Calculated properties

Al$_{6}$P$_{2}$NAs$_{3}$ (P31m) | LDA | V/N 18.9 Å^3/atom
rutile-type silicon(IV) oxide, neutral Si-site vacancy (V$_{Si}$), 24-site supercell | WC (remark: doubtful: the moment doesn't fit the electron count, so bands are partly filled on this k-mesh) | total spin moment m$_{s}$ of the cell 3.097 μ_B | maximum local spin moment 0.513 μ_B
Sc2GaAlS6 (R3), neutral Sc vacancy (site 2 of 2), 30-atom cell, from the pure elements | PBEsol | E$_{form}$ 8.30 eV
MgSiN2 (P3m1), (11-20) surface, 4.7 Å film | PBE | ionization potential 5.11 eV
hexagonal gallium monosulfide, ultrathin sheet, 1-layer | PBE+rVV10L | ionization potential 6.31 eV [experimental value: GaS (P63/mmc): ionisation energy = 6.5 eV]
WC-type tungsten mononitride(11$\bar{2}$0), 8.5 Å slab | PBE | electron work function 4.55 eV [experimental value: WN (phase not stated): work function = 5 eV]
L12 Fe$_{3}$Ni(111) (Pm$\bar{3}$m), 8.3 Å slab | PBE | net magnetization 2.15 μ_B/atom
Ge$_{4}$SnSiN$_{8}$ (R3m) | PBE | mean clamped-ion dielectric constant 7.036
Co-Al compound CoAl$_{3}$ (R$\bar{3}$m), (11$\bar{2}$0) surface plane, 4.2 Å slab | EAM (force field) | surface energy 2.00 J m⁻²
lithium iodate (P6$_{3}$), I-site W (W$_{I}$), sublattice concentration 1/6 | LDA (remark: doubtful: the moment doesn't fit the electron count, so bands are partly filled on this k-mesh) | calculated widest gap in the density of states around E$_{F}$ 3.212 eV | calculated energy gap between occupied and unoccupied states 0.000 eV [experimental value: undoped LiIO3 (P63): band gap = 4.0 eV (298 K)]
Ga$_{2}$AlP$_{3}$ (gallium aluminum phosphide) (Imm2), (100) surface plane, 7.7 Å slab | LDA | calculated band-gap energy 1.17 eV
Mg$_{4}$ZnO$_{5}$ (magnesium zinc oxide) (C2/m), (100) surface plane, 12.9 Å slab | PBEsol | surface energy 3.13 J m⁻²